Al4PAs2Sb [R3m, rhombohedral]
functional: HISS+SOC
mean atomic volume: 24 Å³/atom